DFT results

Q: What does DFT-r2SCAN give for the Zn8GeSi7Sb16 (105) surface (space group I-4, #82)?
A: The E_surf is 0.6 J/m2.

Task: estimate the DFT-r2SCAN result for the KCuSe (11-22) surface (space group P6_3/mmc, #194).
Answer: E_surf 0.4 J/m2

Task: estimate the DFT-r2SCAN result for the Fe4Al3Si (112) surface (space group I4/mmm, #139).
Answer: E_surf 1.9 J/m2

Q: What does r²SCAN+rVV10 give for the (20-21) surface of NbP (space group P-6m2)?
A: The E_surf is 2.6 J/m2.

Task: estimate the DFT-r2SCAN result for the titanium niobate (40-1) surface (space group Cm, #8) (remark: may be polar).
Answer: E_surf 1.1 J/m2

Q: What does DFT-r2SCAN give for the Ba2Ni2Rh (0001) surface (space group R-3m, #166) (non-spin-polarized)?
A: The E_surf is 0.3 J/m2.

Task: estimate the DFT-r2SCAN result for the FeCoPt2 (110) surface (space group P4/mmm, #123).
Answer: E_surf 2.4 J/m2

Task: estimate the r²SCAN+rVV10 result for the Ga3(BN4O12)(NO2)4(NO3)12 (110) surface (space group I-4, #82).
Answer: E_surf 0.2 J/m2